Computed values

With TASK, we obtain for a regular C-C bond with added 2 H near the interface of SiO2 on the polar faces of 4H-SiC (model 4) (d = 1.1 Å into 4H-SiC, interface 1: SiO$_2$/Si-face 4H-SiC(0001)) (remark: one site in one model; a metastable level in HSE06; the defect moves or rebonds away from this site; the same calculation in HSE06 missed its lab check) an E$_t$ − E$_v$ (+2/+1), 4H-SiC of 0.53 eV.